| crystal | symmetry | system | theory | remark | result |
|---|---|---|---|---|---|
| BaV₃O₈ | P2₁/m | Mn(V) (site 1 of 3), substituted fraction x = 1/12 | r²SCANh | doubtful: the cell's symmetry or starting geometry may have kept it from a lower structure | computed energy of the lowest unoccupied state relative to the highest occupied state 0.649 eV |
| HfZr₃STe₇ | P3m1 | Lu(Hf), substituted fraction x = 1/4 | HSE06+D3(BJ) | - | substitution energy -0.62 eV |
| Zr₅RuSb₃ | P6₃/mcm | Ge(Sb), substituted fraction x = 1/12 | HSE06 hybrid DFT | - | substitution energy -0.16 eV |
| Zr2Ti2SiGe3Te4 | Fmm2 | - | DFT (PBEsol) | - | computed E_g 0.00 eV |